First-principles data

| Crystal | Case | Theory | Remark | Diagonal component of the surface stress tensor along the 5.21 Å cell edge (tension positive) [N/m] | Diagonal component of the surface stress tensor perpendicular to the 5.21 Å lattice vector (tension taken as positive) [N/m] | Absolute off-diagonal component of the surface stress tensor, with one axis along the 5.21 Å cell edge [N/m] |
|---|---|---|---|---|---|---|
| freestanding Hf0.5Zr0.5O2 membrane with (-101) faces and 8 cation layers, derived from the monoclinic P21/c polymorph | alternating Hf/Zr layers, coverage of 4 H2O per 35 Å² surface cell on each side | r2SCAN+rVV10 | not checked against measurements | 0.54 | -0.06 | 0.00 |